Calculated properties

- Sn₃BiTe₄(0001) (space group R3̄m): r2SCAN+rVV10 γ_surf 0.31 J m⁻²
- ThCo2Ni3 (space group Cmmm), (100) surface: r²SCAN γ_surf 2.09 J m⁻²
- Sn₂Hf(112̄0) (space group P6₂22): r²SCAN γ_surf 1.18 J m⁻²
- ZnNa₂SiTe₄(301) (space group I4̄2m): r2SCAN+rVV10 γ_surf 0.40 J m⁻²
- GeSe₂(110) (space group I4̄2d): r²SCAN γ_surf 0.37 J m⁻²
- Ga₇Li₂(101̄4) (space group R3m): r²SCAN (remark: may be polar) γ_surf 0.87 J m⁻²
- Ba₄P₂O(211̄) (space group P2₁/c): r²SCAN γ_surf 0.52 J m⁻²
- ZnIn2SnSb4 (space group I-42m), (211) surface: r²SCAN γ_surf 0.51 J m⁻²
- Zn₂Ag₁₀Ca(021) (space group Fmmm): r²SCAN γ_surf 0.98 J m⁻²
- Mn₃Hg₂O₈(201) (space group C2/m): r2SCAN+U γ_surf 1.06 J m⁻²
- BaSrBiSbO6 (space group R3), (0001) surface: r²SCAN (remark: perhaps lowered by a distortion) γ_surf 0.81 J m⁻²
- SrB4O7 (space group Pmn21), (111) surface: r²SCAN γ_surf 1.18 J m⁻²